Simulation summary

## NbPdSi in Pnma
r²SCAN, from the optical spectrum results
Drude plasma energy ħω_p: 2.82 eV

## InHgSbTe in R3m
r²SCAN+rVV10 results
volume per atom: 35 A^3/atom

## KLiMgS2 in I-4m2
r²SCAN+rVV10 results
crystal density: 2.05 g cm⁻³
energy relative to the most stable decomposition products: -8 meV atom⁻¹
cohesive energy: 3.67 eV/atom

## TiZrO₄ in Pc
DFT (r2SCAN) results
volume per atom: 11 A^3/atom

## Ni₂Ho₂LiB₆ in Cmmm
DFT (r2SCAN) results
electrical resistivity due to phonon scattering at 300 K in the direction of highest conductivity, calculated with r²SCAN: 21.57 uOhm cm
resistivity anisotropy ρ_max/ρ_min (r2SCAN): 1.73
Ziman resistivity ρe-ph at T = 77 K (r²SCAN): 2.37 uOhm cm
temperature coefficient of resistivity (TCR) due to electron-phonon scattering at 300 K: 0.472 % per K
r2SCAN Drude scattering time τ at 300 K: 17.0 fs
ħω_p (r²SCAN): 3.24 eV

## MgSiO₃ in Pbca
DFT (r2SCAN) results
magnetization M: 0.0 μB/atom

## LiSnN₃H₆ in P2₁/c
r²SCAN+rVV10 results
heat of formation: -0.4 eV/atom

## Ag₂BaS₂ in R-3m
DD-RSH-CAM with spin-orbit coupling results
theoretical smallest vertical gap relative to the band gap Eg, both from DD-RSH-CAM: 0.14 eV

## Pt₂LaSrSb₂ in P-3m1, no spin
DFT (r2SCAN) results
heat of formation: -1.2 eV/atom

## Au₃TeI in P2₁/m
r²SCAN+rVV10 results
mh* along the heaviest direction: 1.28 m_0
splitting between the top two valence bands at the VBM: 0.06 eV
minimum energy separation to the next conduction band for states near the CBM: 0.78 eV
minimum energy spacing between the highest and second-highest valence bands near the band edge: 0.02 eV
average effective mass of the heavier carrier: 0.24 m_0

## Rb2Pb2Si4O11 in P-1
r²SCAN, of the electrons alone, at long wavelengths results
refraction index: 1.700
linear birefringence: 0.088

## NbO2F in Pma2
DFT (r2SCAN) results
heat of formation: -3.1 eV/atom